Computed values

DFT-PBEsol predicts that Ni(Co) in PdCo₂ (Immm, #71) (doped with 10% nickel) has a lattice constant a of 2.598 Å, a lattice constant b of 3.482 Å, a lattice constant c of 7.942 Å, a mean distance from the doped site to its 12 nearest neighbours of 2.567 Å and a change in volume per atom of -0.038 %.
DFT-PBE gives a β-NaFeO2-type ZnGeN₂(1 0 0) slab (11.0 Å thick film) an ionization energy of 5.50 eV.